DFT results

LAK on r2SCAN geometries predicts that an O atom (bonded to 3 In and 1 Zn at 1.99 to 2.28 Å) (the lower in coupling of 2 such) in amorphous indium gallium zinc oxide with an atomic ratio of In:Ga:Zn = 10:1:1 (non-defective cell, melt-quench realization 2) (remark: such values missed their lab check; a learned potential made the glass) has a C_Q(¹⁷O) of -1.21 MHz. PBE0-D3(BJ)//ωB97X-D3(BJ) gives dissociative electron attachment to gas-phase Mo(NH₂)₄ producing Mo(NH₂)₃⁻ and NH₂ (remark: not checked against measurements) a minimum energy thermochemically required for the reaction at 0 K of 2.66 eV. r2SCAN ΔSCF on r2SCAN+rVV10 geometries predicts that a Cl atom (bonded to 3 Ir of the surface; one of 2 alike) of reacted PCl3 (split into ClP (on Ir) and 2 × Cl (on Ir)) on pristine iridium (111) substrate (adsorbed at a surface density of 0.98 × 10¹⁴ per cm²) (remark: its lab check passed, but had no case like this; other products may be lower) has a Cl 2p3/2 BE (vs. EF, one-point calibration to experiment) of 198.62 eV. harmonic transition-state theory on RPBE//rev-vdW-DF2 gives H transfer from adsorbed NH₃ to the Mo/Si-terminated tetragonal MoSi₂(110) surface to give NH₂* and H* a log10 of the forward rate constant in s⁻¹ at 200 °C of -2.5, a log10 of the forward rate constant in s⁻¹ at 300 °C of 0.2, a log10 of the forward rate constant in s⁻¹ at 400 °C of 2.1, a log10 of the site-normalized backward rate constant in s⁻¹ at unit coverages, 300 °C of 2.0 and a reactive sticking coefficient at 300 °C (log10) of -9.7. r2SCAN predicts that a Ga atom (bonded to 5 O; 3.88 Å from the defect) at an O vacancy (charge +2; the missing O was bonded to 2 Ga and 2 Zn; nearest metals Ga at 2.2 Å, Ga at 2.4 Å, Zn at 2.5 Å, Zn at 2.7 Å and Ga at 3.0 Å) in amorphous Ga-Zn-O with Ga:Zn = 5:1 (remark: such values missed their lab check; a learned potential made the glass; includes a lasting rearrangement of the glass) has a ⁷¹Ga QCC (C_Q) of 4.6 MHz and an electric-field-gradient (EFG) asymmetry η of 0.75. r2SCAN+rVV10 predicts that Mg and Sn co-doped wurtzite GaN (4.17% and 4.17% of cation sites, respectively) (cell and ions relaxed to zero stress, single Ga₄₄Mg₂Sn₂N₄₈ SQS cell) has a mass density of 6.056 g/cm3, an effective polar phonon frequency normal to the c axis of 550 1/cm and an effective polar-mode frequency along the c-axis of 525 1/cm. r2SCAN predicts that an O vacancy near the interface of amorphous HfO2 on amorphous SiO2 (1.2 Å into the amorphous HfO2 from interface 1) (remark: one site in one model; a metastable level in HSE06; the same calculation in HSE06 missed its lab check) has an E(+1/0) − EV, with EV of amorphous HfO₂ of 2.97 eV. HSE06 on r2SCAN+rVV10 geometries predicts that ZrO₂ in the tetragonal P42/nmc structure with Ga replacing 6.25% of the cations, charge-balanced by vacancies on 1.56% of the O sites (film constrained in plane to the (111) net of the polar phase, biaxially strained by +2%, own lowest-energy orientation, alloy modeled by one Zr₃₀Ga₂O₆₃ SQS) (remark: not checked against measurements; the tetragonal cell is distorted, and is tetragonal only on average) has a computed band gap Eg (counting any defect levels) of 5.46 eV. rev-vdW-DF2 predicts that Rh_3 on Si(111):CH₃, one CH₃ per outermost Si atom (putative global minimum, unreacted with the surface) (remark: the same calculation in r2SCAN+rVV10 missed its lab check; may include a change of the surface itself; an atom lies within the surface; includes the cost of raising sunken adatoms to the surface; rests on an intact structure that is metastable against reacting with the surface) has an adatom detachment energy (one atom, final state an isolated adatom) of -1.41 eV. r2SCAN predicts that the Mo_Al-O_i pair in tetragonal CuAl₂ (I4/mcm) (θ phase structure, 96-site supercell, 2.24 Å apart, sharing no host neighbours, O beside 3 Al) (remark: not checked against measurements; the interaction reaches far, so further shells and periodic images may matter) has an Eb (positive if bound) of -0.744 eV. r2SCAN predicts that the N_O substitution in the TiN(001)/amorphous HfO₂/TiN(001) sandwich containing 5.2 extra O per nm² (interface 1, 2.1 Å from the electrode's outermost plane, site bonded to 1 Hf and 1 Ti, 8.6×10¹³ /cm²) (remark: one site in one model) has a Bader electron transfer from the defect to the electrode of -0.09, a N–Ti bond length, the shortest bond of the N atom of 1.74 Å and a qB(N), the net Bader charge of -1.41 e. r2SCAN+rVV10 predicts that aniline adsorbed on 4H-SiC(0001) surface with each outermost Si atom capped by a single H (cell footprint 0.98 nm²) (remark: on the hexagonally stacked one of this polytype's two terraces) has a Δμ per cell on adsorption (positive for positive end outward) of -0.12 e Å, an adsorption-energy ZPE correction of 0.02 eV and a harmonic ΔS of adsorption at 250 °C and 1 bar of -157 J/(mol K). transition-state theory on r2SCAN+rVV10 predicts that the etch step (*O)2SiF2 + HF(g) → (*O)SiF3 + *OH (HF breaking the Si-O back bond, with a neighbouring group of the surface as the proton's relay; once the site has reacted with 1 HF) on amorphous SiO₂ (4.1 OH/nm²) (Si site, starting bonds (Å): F 1.57, F 1.58, O 1.59, O 1.61, cell 1.45 nm²) (remark: this method missed its lab check on barriers; a lower path may exist; one patch of a glass that a learned potential made; one site of one small amorphous model; the surface is metastable, as it has a lower form) has a log10 of the pseudo-first-order rate constant in s⁻¹ per free site, from the gas at 1 Torr and 250 °C of -9.9, a log10 of the pseudo-first-order rate constant in s⁻¹ per free site, from the gas at 1 Torr and 600 °C of -4.8, a log10 of the rate coefficient in s⁻¹ for crossing the activation barrier from the adsorbed state, 25 °C of -20.0, a log10 of the rate coefficient in s⁻¹ for crossing the activation barrier from the adsorbed state, 250 °C of -6.0 and a log10 of the rate coefficient in s⁻¹ for crossing the activation barrier from the adsorbed state, 600 °C of 1.5. r2SCAN+rVV10//rev-vdW-DF2 predicts that CH3C(C)CHCC adsorbed on Ru(0001) (remark: the same calculation in rev-vdW-DF2 missed its lab check) has a formation energy referenced to gas-phase CH₄ and H₂ of 6.09 eV. LDA gives monoclinic (P21/c) HfO2 with In on 6.25% of the cation sites and compensating vacancies on 1.56% of the O sites (stress-free, one quasi-random Hf30In2O63 cell) (remark: not checked against measurements) a short lattice constant of the pseudocubic cell of 5.061 Å, a middle pseudocubic lattice parameter of 5.140 Å and a longest pseudocubic lattice parameter of 5.229 Å. HSE06 predicts that interstitial H near the interface of Al2O3 on As-terminated In0.5Ga0.5As(001) (1.6 Å into the In0.5Ga0.5As from interface 2, the lower As-terminated (001) face of In0.5Ga0.5As against Al2O3, bonded to 1 As at charge +1, bonded to 1 As at charge -1, Fermi level at the VBM of In0.5Ga0.5As, against H2 molecules) (remark: one site in one model; not converged with the cell's size; not checked against measurements) has a formation energy of the -1 charge state of 0.91 eV.